Calculated properties

HSE06 hybrid DFT run on Ni3Cu (I4/mmm) (remark: doubtful: the run may have ended in a false, metastable or unconverged electronic or spin state) finished: DOS near E_F (about ±0.2 eV) = 0.436 states/eV per atom, spin polarization around the Fermi energy = -51.73 %, largest local spin magnetic moment μ_spin = 0.856 Bohr magnetons